Computed values

HSE06 ΔSCF on r2SCAN+rVV10 geometries predicts that a surface N atom (bonded to 3 Si; 3.7 Å below the adsorbate-free surface's top heavy atom) beside reacted CF3COOH (split into C2F3O2 (on Si) and H (on N)) on a-Si$_3$N$_4$ with 4.3 NH$_2$/nm² and 4.3 NH/nm² (coverage = 0.86/nm2) (remark: its lab check passed, but had no case like this; one small patch, and a learned potential made the glass; the surface is metastable, as it has a lower form; other products may be lower) has a core-level N 1s binding energy (from the vacuum level of the adsorbate-free surface, calibrated to one measured line) of 401.25 eV and a core-level N 1s binding-energy shift (relative to the substrate's own line) of 0.17 eV.
HSE06 ΔSCF on r2SCAN+rVV10 geometries predicts that an N atom (in C7H20HfN3; bonded to 2 C and Hf; one of 2 alike) of the adsorbed product of the step O-Hf(NEtMe)3* + MeNH2 → O-Hf(NHMe)(NEtMe)2* + HNEtMe (earlier: Hf(NEtMe)4 binds at O-H and loses NEtMe as HNEtMe) on α-cristobalite SiO$_2$(101) slab with single (Q3) silanols at a coverage of 4.9 nm⁻² (coverage = 0.61/nm2) (remark: its lab check passed, but had no case like this; the product may have lower forms) has a core-level N 1s binding energy (from the vacuum level of the adsorbate-free surface, calibrated to one measured line) of 402.84 eV.
PBEsol ΔSCF on r2SCAN+rVV10 geometries gives an N atom (in C2H6N; bonded to 2 C, and to 2 Hf of the surface) of the adsorbed product of the step SiMe3(NMe2) → SiMe3* + NMe2* on bare monoclinic HfO2(-111) (coverage 0.76 per nm²) (remark: its lab check passed, but had no case like this; the product may have lower forms) a core-level N 1s binding energy (from the vacuum level of the adsorbate-free surface, calibrated to one measured line) of 403.07 eV.